First-principles data

compound & case & method & remark & ²H quadrupole coupling constant C_Q [MHz] & quadrupolar asymmetry \\
\hline
amorphous InGaZnO₄ & H atom (neighbours Ga at 1.62 Å (which has 5 O), In at 1.81 Å (4 O); nearest O at 2.25 and 2.32 Å) at an O vacancy holding one H (charge -1; as H on metal; the missing O was bonded to 3 In and 1 Ga; nearest metals In at 1.6 Å, In at 1.8 Å, In at 2.2 Å, Zn at 3.5 Å and Ga at 3.6 Å) & HSE06 on r2SCAN geometries & such values missed their lab check, which had only other elements; a learned potential made the glass; metals trap two of the electrons, and in HSE06 such forms are almost never as stable as charge +1 & 0.105 & 0.14 \\